DFT results

Within DFT (PBEsol), monoclinic TaWMoSi6 (Cm, monoclinic) (sheared by +4.5% between the [100] and [010] axes) is found to have a density of states within about 0.2 eV of the Fermi level of 0.253 states/eV per atom, an energy relative to the unstrained cell of 17.90 meV/atom and a shear stress of 9.257 GPa.
trigonal VMoSe2Te2 (P3m1, trigonal) (with the lattice vectors of WMoSe2Te2) was studied in rev-vdW-DF2, where its density of states within about 0.2 eV of the Fermi level equals 0.291 states/eV per atom, its spin polarisation near the Fermi level equals -30.09 % and its largest spin moment on one atom equals 0.784 μB.
Within r2SCAN meta-GGA, rock-salt LiCl (Fm-3m) is found to have a melting point of 829.0 K. Measurements on LiCl (Fm-3m) find a melting point of 614 °C (cubic).
A 2D slab of FeBr2 (strained +3% along both in-plane axes) was studied in HSE06 hybrid DFT, where its largest spin moment on one atom equals 3.631 μB.
hexagonal La2ScGaO6 (P-6m2, hexagonal) was studied in HSE06 hybrid DFT, where its computed smallest direct gap equals 4.695 eV.
monoclinic GeSb2SeTe3 (Cm, monoclinic) (-3% equibiaxial strain in (010), other strain components zero) was studied in rev-vdW-DF2, where its energy relative to the unstrained cell equals 16.10 meV/atom and its mean in-plane stress, positive in tension equals -3.144 GPa.
hexagonal MgCuP (P-62m, hexagonal) was studied in DFT (PBE), where its elastic constant C33 equals 180.9 GPa and its elastic constant C44 equals 34.18 GPa.
RbVNiO6 (Imma) was studied in DFT-LDA (remark: doubtful), where its magnetic moment equals 0.1 μB per atom.
Within rev-vdW-DF2, orthorhombic SnPbO2 (Cmc2_1, orthorhombic) (+4.5% isotropic strain within the (001) plane) is found to have an energy relative to the unstrained cell of 18.91 meV/atom and a mean in-plane stress, positive in tension of 3.560 GPa.
Within r2SCAN+D3(BJ), cubic Se (Pm-3m, cubic) is found to have a density of states within about 0.2 eV of the Fermi level of 0.458 states/eV per atom and a mean Fermi velocity of 16.82 10⁵ m/s.
Within r2SCAN meta-GGA, open-framework Si (Si24) (Cmcm, orthorhombic) is found to have a lowest optical phonon at the zone centre (negative if imaginary) of 58.95 cm⁻¹.
cubic YCd (Pm-3m, cubic) was studied in r2SCAN meta-GGA (remark: without LO-TO splitting), where its highest zone-center phonon equals 129 cm⁻¹.
tetragonal NaAs (P4/mmm, tetragonal) was studied in PBE+D3, where its lowest optical phonon at the zone centre (negative if imaginary) equals 137.8 cm⁻¹.
monoclinic AsP2 (C2/m, monoclinic) was studied in PBE+D3(BJ), where its volume equals 16 Å³ per atom.
monoclinic Cd4Hg2SeSTe4 (C2, monoclinic) was studied in revTPSS (remark: doubtful: it includes the strain energy of another functional's geometry), where its formation energy equals -0.3 eV per atom.
orthorhombic SrH2 (Pnma, orthorhombic) (with the lattice vectors of BaH2) was studied in optB88-vdW, where its electron effective mass equals 0.67 electron masses.